DFT results

Compound, Theory, Remark, Segregation energy from its most stable site in bulk Ru (negative if bound) [eV]
Al transport along the (20-21)/[1-210] symmetric tilt grain boundary in hexagonal close-packed Ru, RPBE, the same calculation in r2SCAN missed its lab check, -0.57